Crystal & Space group & Method & Result \\
\hline
SrNi$_6$Ga$_{12}$ & R$\bar{3}$m & r²SCAN & average QTAIM atomic volume of Sr 19.2 Å³; average QTAIM atomic volume of Ni 14.1 Å³; average QTAIM atomic volume of Ga 15.5 Å³ \\
C$_8$H$_5$N$_5$ & P$\bar{1}$ & r2SCAN+rVV10 & average QTAIM atomic volume of C 8.8 Å³; average QTAIM atomic volume of H 5.5 Å³; average QTAIM atomic volume of N 19.0 Å³ \\
Al19CrO30 & P1 & r2SCAN+U & average QTAIM atomic volume of Al 3.2 Å³; average QTAIM atomic volume of Cr 7.4 Å³; average QTAIM atomic volume of O 12.0 Å³ \\
K$_2$Hg$_2$CdSe$_4$ & C2/m & r2SCAN+rVV10 & average QTAIM atomic volume of K 21.7 Å³; average QTAIM atomic volume of Hg 24.3 Å³; average QTAIM atomic volume of Cd 19.3 Å³; average QTAIM atomic volume of Se 34.6 Å³ \\
Y$_3$Ni$_2$Ge$_7$ & Cmmm & r²SCAN & average QTAIM atomic volume of Y 15.5 Å³; average QTAIM atomic volume of Ni 14.2 Å³; average QTAIM atomic volume of Ge 20.7 Å³ \\
YNiP & P6$_3$/mmc & r²SCAN & average QTAIM atomic volume of Y 14.4 Å³; average QTAIM atomic volume of Ni 15.3 Å³; average QTAIM atomic volume of P 20.8 Å³ \\
RuPd$_3$Al$_4$ & P4/mmm & r²SCAN & average QTAIM atomic volume of Ru 22.9 Å³; average QTAIM atomic volume of Pd 21.4 Å³; average QTAIM atomic volume of Al 6.1 Å³ \\
ZnSO$_4$ & I$\bar{4}$ & r²SCAN & average QTAIM atomic volume of Zn 11.1 Å³; average QTAIM atomic volume of S 3.5 Å³; average QTAIM atomic volume of O 17.6 Å³ \\
CuN2F2 & C2/m & r2SCAN+rVV10 & average QTAIM atomic volume of Cu 9.9 Å³; average QTAIM atomic volume of N 15.5 Å³; average QTAIM atomic volume of F 13.8 Å³ \\
La3CoAl2O9 & P-3m1 & r2SCAN+U & average QTAIM atomic volume of La 16.6 Å³; average QTAIM atomic volume of Co 6.8 Å³; average QTAIM atomic volume of Al 3.0 Å³; average QTAIM atomic volume of O 11.1 Å³ \\
C$_{10}$H$_6$F$_3$N & P2$_1$2$_1$2$_1$ & r2SCAN+rVV10 & average QTAIM atomic volume of C 9.6 Å³; average QTAIM atomic volume of H 6.2 Å³; average QTAIM atomic volume of N 16.7 Å³; average QTAIM atomic volume of F 15.0 Å³ \\
Ba$_2$Zn$_2$Ga$_2$Cr$_7$Sn$_2$O$_{22}$ & P$\bar{3}$m1 & r2SCAN+U & average QTAIM atomic volume of Ba 22.8 Å³; average QTAIM atomic volume of Zn 10.5 Å³; average QTAIM atomic volume of Ga 8.7 Å³; average QTAIM atomic volume of Cr 7.4 Å³; average QTAIM atomic volume of Sn 9.9 Å³; average QTAIM atomic volume of O 12.3 Å³ \\
BaMnH$_2$Cl$_8$ & C2/m & r2SCAN+U+rVV10 & average QTAIM atomic volume of Ba 28.4 Å³; average QTAIM atomic volume of Mn 8.3 Å³; average QTAIM atomic volume of H 2.7 Å³; average QTAIM atomic volume of Cl 28.9 Å³ \\
YbClF & P4/nmm & r²SCAN & average QTAIM atomic volume of Yb 14.8 Å³; average QTAIM atomic volume of Cl 24.9 Å³; average QTAIM atomic volume of F 11.8 Å³ \\
MgIn$_2$Te$_4$ & P$\bar{4}$2m & r2SCAN+rVV10 & average QTAIM atomic volume of Mg 7.7 Å³; average QTAIM atomic volume of In 24.6 Å³; average QTAIM atomic volume of Te 47.3 Å³ \\
Y2Pt3Al5 & Cmc21 & r²SCAN & average QTAIM atomic volume of Y 14.8 Å³; average QTAIM atomic volume of Pt 34.6 Å³; average QTAIM atomic volume of Al 9.4 Å³ \\
SrCaSn3 & Cmcm & r²SCAN & average QTAIM atomic volume of Sr 22.5 Å³; average QTAIM atomic volume of Ca 16.1 Å³; average QTAIM atomic volume of Sn 41.3 Å³ \\
YFe$_4$B$_4$ & P4$_2$/n & r²SCAN & average QTAIM atomic volume of Y 14.0 Å³; average QTAIM atomic volume of Fe 10.5 Å³; average QTAIM atomic volume of B 9.7 Å³ \\
Ca$_{13}$Mg$_2$ & P$\bar{1}$ & r²SCAN & average QTAIM atomic volume of Ca 33.5 Å³; average QTAIM atomic volume of Mg 75.9 Å³ \\
CsBa(BH4)3 & P21212 & r²SCAN & average QTAIM atomic volume of Cs 40.2 Å³; average QTAIM atomic volume of Ba 25.6 Å³; average QTAIM atomic volume of B 3.8 Å³; average QTAIM atomic volume of H 11.1 Å³ \\
Mg$_3$AuAl$_3$Si$_2$ & P$\bar{6}$2m & r²SCAN & average QTAIM atomic volume of Mg 6.2 Å³; average QTAIM atomic volume of Au 38.6 Å³; average QTAIM atomic volume of Al 9.2 Å³; average QTAIM atomic volume of Si 36.3 Å³ \\
CaAuZnSi$_2$ & I$\bar{4}$m2 & r²SCAN & average QTAIM atomic volume of Ca 13.5 Å³; average QTAIM atomic volume of Au 24.3 Å³; average QTAIM atomic volume of Zn 14.7 Å³; average QTAIM atomic volume of Si 19.2 Å³ \\
Sc3TiRu4 & P4/mmm & r²SCAN & average QTAIM atomic volume of Sc 9.9 Å³; average QTAIM atomic volume of Ti 9.5 Å³; average QTAIM atomic volume of Ru 21.7 Å³ \\
Sn$_6$SeS$_5$ & C2/m & r2SCAN+rVV10 & average QTAIM atomic volume of Sn 22.2 Å³; average QTAIM atomic volume of Se 29.1 Å³; average QTAIM atomic volume of S 26.4 Å³ \\